DFT results

When monoclinic AgCu5 in P2/m, No. 10 is calculated with PBEsol, the ⟨d⟩ from the Ag site to its 12 NNs is 2.623 angstrom. We ran PBEsol on monoclinic Fe3Mn2Pt4Ag3 in P2/m, No. 10 and found that its ⟨d⟩ from the Ag site to its 12 NNs is 2.730 angstrom. When monoclinic Mn3Ag5 in P2/m, No. 10 is calculated with PBEsol, the ⟨d⟩ from the Ag site to its 12 NNs is 2.820 angstrom. We ran r2SCAN on monoclinic Ni3Ag2CuSn2 in Pm, No. 6 and found that its ⟨d⟩ from the Ag site to its 12 NNs is 2.774 angstrom. When monoclinic Co3Au3Ag2 in Pm, No. 6 is calculated with PBEsol, the ⟨d⟩ from the Ag site to its 12 NNs is 2.772 angstrom. We ran PBEsol on AlAg2Cu5 in C2/m and found that its ⟨d⟩ from the Ag site to its 12 NNs is 2.645 angstrom. We ran r2SCAN on monoclinic Ag5Si in C2/m, No. 12 and found that its ⟨d⟩ from the Ag site to its 12 NNs is 2.924 angstrom. When monoclinic Pd4Ag3Sn2 in C2/m, No. 12 is calculated with PBEsol, the ⟨d⟩ from the Ag site to its 12 NNs is 2.870 angstrom. We ran PBEsol on monoclinic Ag3Zn8 in C2/m, No. 12 and found that its ⟨d⟩ from the Ag site to its 12 NNs is 2.745 angstrom. We ran PBEsol on Co2AgPd in P21/m and found that its ⟨d⟩ from the Ag site to its 12 NNs is 2.737 angstrom.